Compound; Symmetry; Case; Theory; Remark; Combined contribution of all boron atoms to the net spin magnetisation [electrons]; Combined contribution of all iron atoms to the net spin magnetisation [electrons]; Combined contribution of all nitrogen atoms to the net spin magnetisation [electrons]
cubic BN (boron nitride); No. 216; Fe atom occupying a B lattice site, net charge -1, electron spin 2, approximately tetragonal D2d symmetry; PBEsol on HSE06 geometries; not a gapped ground state in this method; 0.26; 3.02; 0.72